Computed values

## As dangling bond (backed by one As, one Ga and one In) with added SH near the interface of Al₂O₃ on As-terminated In₀.₅Ga₀.₅As(001), 0.9 Å into the In0.5Ga0.5As from interface 1, the upper As-terminated (001) face of In0.5Ga0.5As against Al2O3
HISS results
remark: one site in one model; the site was built around H, so may be tight; a lower structure may be missing; the passivant doesn't stay bonded at the defect; the defect moves or rebonds away from this site; not checked against measurements
SH binding energy (positive = bound) vs. the free radical, charge state -1 before and after: 1.56 eV